Computed values

HSE06 hybrid DFT predicts that a (21-1)-oriented monoclinic Gd<sub>3</sub>Y<sub>13</sub>O<sub>24</sub> surface (#5) (outermost layer 3 O, subsurface 3 O, 3 O, 3 O and Gd<sub>2</sub>Y<sub>4</sub>, from the bulk band edges) has an E<sub>vac</sub> − E<sub>VBM</sub> of 6.76 eV.
r2SCAN+rVV10 gives the (11-1) surface of Cu2InGaTe2Se2 (C2) (ending in Cu over Te, from the bulk band edges) an E<sub>vac</sub> − E<sub>VBM</sub> of 4.82 eV.
r2SCAN+rVV10 gives the (101) surface of GeTe (Pnma) (ending in Ge over Ge, from the bulk band edges) an E<sub>vac</sub> − E<sub>VBM</sub> of 4.56 eV.
HSE06 hybrid DFT predicts that a (010)-oriented marcasite-type ruthenium diarsenide surface (outermost layer As, subsurface Ru, from the bulk band edges) has an E<sub>vac</sub> − E<sub>VBM</sub> of 5.82 eV.
r2SCAN meta-GGA gives a (11-1)-oriented monoclinic ordered Sc<sub>0.25</sub>Al<sub>0.75</sub>N surface (#8) (outermost layer ScAlN<sub>2</sub>, subsurface Al<sub>2</sub>N<sub>2</sub>, from the bulk band edges) an E<sub>vac</sub> − E<sub>VBM</sub> of 4.29 eV.
r2SCAN meta-GGA gives the (12-2) surface of K6Pb2O5 (P-1) (ending in O over K6Pb2O4, from the bulk band edges) an E<sub>vac</sub> − E<sub>VBM</sub> of 3.33 eV.
r2SCAN meta-GGA gives the (001) surface of K2SnCl4·H2O (Pnma) (ending in 2 Cl over 2 K, from the bulk band edges) an E<sub>vac</sub> − E<sub>VBM</sub> of 6.10 eV.
HSE06 hybrid DFT predicts that a (01-2)-oriented triclinic Pd(AsF<sub>6</sub>)<sub>2</sub> surface (#2) (outermost layer a half layer of F, subsurface a half layer of F, a half layer of PdAs<sub>2</sub>, a half layer of F, a half layer of F and 2 F, from the bulk band edges) has an E<sub>vac</sub> − E<sub>VBM</sub> of 11.09 eV.
r2SCAN+rVV10 predicts that a (01-12)-oriented rhombohedral Rb<sub>4</sub>CdBr<sub>6</sub> surface (#167) (outermost layer a half layer of Rb, subsurface Br, from the bulk band edges) has an E<sub>vac</sub> − E<sub>VBM</sub> of 5.03 eV.
HSE06 hybrid DFT gives double perovskite Sr2CdWO6 (001) (P2_1/c) (outermost layer a half layer of Sr, subsurface O, from the bulk band edges) an E<sub>vac</sub> − E<sub>VBM</sub> of 4.91 eV.
HSE06 hybrid DFT predicts that a (10-1)-oriented monoclinic Ba<sub>2</sub>ZnO<sub>3</sub> surface (#15) (outermost layer BaZn, subsurface BaO<sub>2</sub>, from the bulk band edges) has an E<sub>vac</sub> − E<sub>VBM</sub> of 4.21 eV.
HSE06 hybrid DFT gives the (001) surface of C5H5CoN5O3 (P-1) (ending in H over HO, from the bulk band edges) an E<sub>vac</sub> − E<sub>VBM</sub> of 5.88 eV.